Calculated properties

According to RPBE + transition-state theory with a kT/h prefactor, a threefold-coordinated Ge atom with one dangling bond and three O neighbours, near the interface between GeO<sub>2</sub> and Ge(001) (3.7 Å into the amorphous GeO2 from interface 2, total charge 0, reaction: Ge-H + HCl → Ge-Cl + H2) (remark: one path at one site in one model; an end point may not be fully relaxed; the reactants have a lower arrangement; not checked against measurements) has a decadic logarithm of the forward rate constant in 1/s, corrected for zero-point energy, at 125 °C of -16.7 and a decadic logarithm of the forward rate constant in 1/s, corrected for zero-point energy, at 400 °C of -4.4. According to HSE06 + transition-state theory with a kT/h prefactor, a regular O atom near the interface of Al2O3 on cation-terminated In0.5Ga0.5As(001) (0.5 Å into the amorphous Al2O3 from interface 1, the upper cation-terminated (001) face of In0.5Ga0.5As against Al2O3, total charge +1, reaction: H in a bond of the channel → H on the interface's O) (remark: one path at one site in one model; the bonds that change differ from those named; not checked against measurements) has a decadic logarithm of the forward rate constant in 1/s, corrected for zero-point energy, at 125 °C of 2.8 and a decadic logarithm of the forward rate constant in 1/s, corrected for zero-point energy, at 400 °C of 7.1. According to HISS + transition-state theory with a kT/h prefactor, an O vacancy near the interface of amorphous La2O3 on amorphous SiO2 (1.2 Å into the amorphous SiO2 from interface 1, total charge +1, reaction: Si-H-Si → Si-Si + H on a nearby anion) (remark: one path at one site in one model; not checked against measurements) has a decadic logarithm of the forward rate constant in 1/s, corrected for zero-point energy, at 125 °C of -14.1 and a decadic logarithm of the forward rate constant in 1/s, corrected for zero-point energy, at 400 °C of -2.8. According to HISS + transition-state theory with a kT/h prefactor, a Si• dangling bond, back-bonded to C, C and O, near the SiO<sub>2</sub>/3C-SiC(001) interface (0.8 Å into the 3C-SiC from interface 1, total charge 0, reaction: Si• + H2O → Si-OH + H) (remark: one path at one site in one model; the bonds that change differ from those named; a higher saddle may be missing; not checked against measurements) has a decadic logarithm of the forward rate constant in 1/s, corrected for zero-point energy, at 125 °C of -16.8 and a decadic logarithm of the forward rate constant in 1/s, corrected for zero-point energy, at 400 °C of -4.4. According to r2SCAN+rVV10 + transition-state theory with a kT/h prefactor, a regular Al-O bond near the interface of amorphous Al2O3 on monolayer WSe2 (1.8 Å into the amorphous Al2O3 from interface 1, total charge 0, reaction: among the atoms of Al-O + H2, a step that breaks Al-O and H-H and forms Al-H, Al-O and O-H) (remark: one path at one site in one model; a more direct path may be much lower; not checked against measurements) has a decadic logarithm of the forward rate constant in 1/s, corrected for zero-point energy, at 125 °C of -4.9, a decadic logarithm of the forward rate constant in 1/s, corrected for zero-point energy, at 400 °C of 2.6, a log10 k<sub>r</sub> (s⁻¹, ZPE-corrected, T = 125 °C) of 1.9 and a log10 k<sub>r</sub> (s⁻¹, ZPE-corrected, T = 400 °C) of 6.6. According to HSE06 + transition-state theory with a kT/h prefactor, an O vacancy near the interface of SiO<sub>2</sub> on relaxed Si<sub>0.25</sub>Ge<sub>0.75</sub>(001) (1.4 Å into the amorphous SiO2 from interface 1, total charge 0, reaction: Si-Si + H2 → Si-H + H-Si) (remark: one path at one site in one model; the reactants have a lower arrangement; not checked against measurements) has a decadic logarithm of the forward rate constant in 1/s, corrected for zero-point energy, at 125 °C of -20.3 and a decadic logarithm of the forward rate constant in 1/s, corrected for zero-point energy, at 400 °C of -6.5. At the r2SCAN + transition-state theory with a kT/h prefactor level, a Si dangling bond (backed by two Si and one Ge, a model of the Pb1 centre) near the interface of SiO<sub>2</sub> on Si<sub>0.5</sub>Ge<sub>0.5</sub>(001) coherently strained to Si (1.0 Å into the Si0.5Ge0.5 from interface 1, total charge 0, reaction: Si-H → H in one of that atom's back bonds) (remark: one path at one site in one model; the same calculation in HSE06 missed its lab check) shows a decadic logarithm of the forward rate constant in 1/s, corrected for zero-point energy, at 125 °C of -10.7 and a decadic logarithm of the forward rate constant in 1/s, corrected for zero-point energy, at 400 °C of -0.8. At the RPBE + transition-state theory with a kT/h prefactor level, an O vacancy close to an interface in the HfO<sub>2</sub>:Al/SiO<sub>2</sub>/Si(001) stack (0.8 Å into the amorphous SiO2 from interface 2, the first interface of SiO2 with HfO2, total charge 0, reaction: Si-Si + H2 → Si-H + H-Si) (remark: one path at one site in one model; may include a change elsewhere in the stack; not checked against measurements) shows a decadic logarithm of the forward rate constant in 1/s, corrected for zero-point energy, at 125 °C of -21.0, a decadic logarithm of the forward rate constant in 1/s, corrected for zero-point energy, at 400 °C of -6.9, a log10 k<sub>r</sub> (s⁻¹, ZPE-corrected, T = 125 °C) of -17.0 and a log10 k<sub>r</sub> (s⁻¹, ZPE-corrected, T = 400 °C) of -4.6. According to HISS + transition-state theory with a kT/h prefactor, O-vacancy defect near the interface of an amorphous La<sub>2</sub>O<sub>3</sub> film on amorphous HfO<sub>2</sub> (1.2 Å into the amorphous La2O3 from interface 1, total charge +1, reaction: H in the O vacancy → the vacancy + H on a nearby anion) (remark: one path at one site in one model; an end point may not be fully relaxed; may include a change elsewhere in the stack; the path dips below its start; not checked against measurements) has a decadic logarithm of the forward rate constant in 1/s, corrected for zero-point energy, at 125 °C of -21.7 and a decadic logarithm of the forward rate constant in 1/s, corrected for zero-point energy, at 400 °C of -7.3. At the r2SCAN+rVV10 + transition-state theory with a kT/h prefactor level, a Si dangling bond (backed by two Si and one Ge, a model of the Pb1 centre) near the interface of SiO<sub>2</sub> on Si<sub>0.75</sub>Ge<sub>0.25</sub>(001) coherently strained to Si (1.0 Å into the Si0.75Ge0.25 from interface 1, total charge 0, reaction: Si• + H2S → Si-SH + H) (remark: one path at one site in one model; an end point may not be fully relaxed; not checked against measurements) shows a decadic logarithm of the forward rate constant in 1/s, corrected for zero-point energy, at 125 °C of -6.2 and a decadic logarithm of the forward rate constant in 1/s, corrected for zero-point energy, at 400 °C of 1.8. According to r2SCAN+rVV10 + transition-state theory with a kT/h prefactor, a regular Ga-O bond in the near-interface region of SiO<sub>2</sub> on the polar surfaces of GaN (0.0 Å into the GaN from interface 1, the Ga face, (0001), of GaN against SiO2, total charge 0, reaction: Ga-O + H2 → Ga-H + H-O) (remark: one path at one site in one model; an end point may not be fully relaxed; not checked against measurements) has a decadic logarithm of the forward rate constant in 1/s, corrected for zero-point energy, at 125 °C of 10.9, a decadic logarithm of the forward rate constant in 1/s, corrected for zero-point energy, at 400 °C of 12.0, a log10 k<sub>r</sub> (s⁻¹, ZPE-corrected, T = 125 °C) of 2.2 and a log10 k<sub>r</sub> (s⁻¹, ZPE-corrected, T = 400 °C) of 6.8. According to r2SCAN + transition-state theory with a kT/h prefactor, an O vacancy near the interface of amorphous Al2O3 on amorphous SiO2 (0.9 Å into the amorphous SiO2 from interface 1, total charge 0, reaction: Si-Si + H2O → Si-OH + H-Si) (remark: one path at one site in one model; an end point may not be fully relaxed; more than one step, with one saddle converged; not checked against measurements) has a decadic logarithm of the forward rate constant in 1/s, corrected for zero-point energy, at 125 °C of -9.7 and a decadic logarithm of the forward rate constant in 1/s, corrected for zero-point energy, at 400 °C of -0.2.